Simulation summary

bare W(110) slab, methoxo(methyl)bis(methylcyclopentadienyl)hafnium adsorbed, 1.13 nm² supercell by transition-state theory on rev-vdW-DF2//r²SCAN+rVV10 (remark: this method missed its lab check on desorption; crowded by its periodic images; the adsorbed molecule has a nearly broken bond) -> Arrhenius activation energy of molecular desorption at 250 °C 2.66 eV, lg(k_des/s⁻¹), molecular desorption, T = 150 °C -10.2, lg(k_des/s⁻¹), molecular desorption, T = 250 °C -4.1, lg(k_des/s⁻¹), molecular desorption, T = 350 °C 0.0, lg(k_des/s⁻¹), molecular desorption, T = 450 °C 2.9
OH-covered Cu2O(100) (5.6 bridging OH per nm²), a model for native Cu oxide, tetrakis(dimethylamido)zirconium adsorbed, 1.43 nm² supercell by transition-state theory on optB88-vdW//r²SCAN+rVV10 (remark: not checked against measurements; includes a rearrangement of the surface) -> Arrhenius activation energy of molecular desorption at 250 °C 1.42 eV, lg(k_des/s⁻¹), molecular desorption, T = 150 °C 6.2, lg(k_des/s⁻¹), molecular desorption, T = 250 °C 9.4, lg(k_des/s⁻¹), molecular desorption, T = 350 °C 11.6